DFT results

## one Ti atom adsorbed on the Ru(0001) slab with an applied equibiaxial tensile strain of 1.5%
r2SCAN+rVV10 results
nearest-neighbour distance to Ru at the saddle point for the most facile hop: 2.31 Å
saddle-point height over the outermost atom of the clean surface, lowest-energy hopping path: 1.75 Å
Bader charge at the transition state of the lowest-barrier hop: 1.11 e
magnitude of the adatom's Hirshfeld magnetic moment (spin only) at the easiest hop's transition state: 0.00 μB